CoNi$_4$Si$_{10}$ (Immm), -2% biaxial strain in the (100) plane by GFN1-xTB (tight binding) -> strain energy 5.054 meV per atom, avg. in-plane stress (+ = tension) -2.761 GPa
tetragonal rutile tin(IV) oxide, +1% biaxial strain in the (001) plane by MACE-MPA-0 (machine-learned potential) -> strain energy 2.013 meV per atom, avg. in-plane stress (+ = tension) 2.545 GPa
NbTiV$_2$Si$_4$ (Pmmm), +2% biaxial strain in the (010) plane, other dimensions held by PBEsol (remark: doubtful) -> strain energy 14.83 meV per atom
rutile-type zirconium(IV) oxide, +1% biaxial strain in the (001) plane by rigid-ion Morse (force field) -> strain energy 3.502 meV per atom, avg. in-plane stress (+ = tension) 4.340 GPa